We ran PBE+D3(BJ) on VSnS4 (P-3m1) and found that its shear modulus (Hill average) is 25.44 GPa, its Young's modulus (Hill average) is 63.28 GPa, its elastic constant C11 is 133.5 GPa, its elastic constant C12 is 37.36 GPa, its elastic constant C13 is 16.95 GPa and its elastic constant C33 is 37.23 GPa.

We ran DFT-PBEsol on monoclinic Hf1 O4 Zr1 (P2/c, #13) and found that its mean distance from the Zr site to its 6 nearest neighbours is 2.091 Å.

We ran DFT-PBE on tetragonal Ga1 N2 Y1 (P4/mmm, #123) and found that its lowest optical phonon at the zone centre (negative if imaginary) is -256.9 cm⁻¹.

When rhombohedral Ba1 O2 Sr1 (R-3m, #166) (ε_biax = -4.5% in the (0001) plane) is calculated with DFT-r2SCAN, the volume is 18 Å³ per atom.

When Li4SiGeO6 (Cm) (+1.2% uniaxial strain along [001]) is calculated with PET-OMat-S (machine-learned potential), the energy relative to the unstrained cell is 0.580 meV/atom and the uniaxial stress, positive in tension is 1.460 GPa.

When tetragonal Ge1 H2 (P4₃2₁2, #96) (+3.38% [100]/[001] shear strain) is calculated with rev-vdW-DF2, the energy relative to the unstrained cell is 0.456 meV/atom and the shear stress is 0.341 GPa.

We ran PBE0 on 2H-PbI₂ (P-3m1, #164) (ε_biax = -0.75% in the (0001) plane) and found that its computed band gap is 3.5 eV. Experiment gives unstrained PbI2 (2H, P-3m1) a band gap of 2.55 eV (series limit of Wannier exciton lines, optical absorption).

We ran DFT-PBE on tetragonal Nb1 O6 Sr2 Ti1 (P4/mmm, #123) and found that its energy of formation is -3.0 eV per atom.